Simulation summary

We ran PBEsol on HSE06 geometries on the Ge_Si–F_C complex in 4H-silicon carbide (4H polytype, charge 0, spin 1/2, on the hexagonal site of Si and the quasi-cubic site of C, about C1 symmetry, nucleus: C with 4 Si at 1.87 to 1.90 Å, 4.41 Å from the atom with the most spin) and found that its ¹³C Fermi contact term a is 33.4 MHz, its axial component b of the carbon-13 hyperfine tensor (A∥ = a + 2b) is 1.38 MHz and its net spin within the atom's Voronoi cell is 0.018 electrons.
We ran DD-PBE0 on HSE06 geometries on the Va_C–Be_C complex in cubic diamond (carbon) (charge -3, spin 1/2, about Cs symmetry, nucleus: C with 3 C at 1.49 to 1.52 Å, 2.68 Å from the atom with the most spin) and found that its ¹³C Fermi contact term a is -8.41 MHz, its axial component b of the carbon-13 hyperfine tensor (A∥ = a + 2b) is -0.44 MHz and its net spin within the atom's Voronoi cell is 0.002 electrons.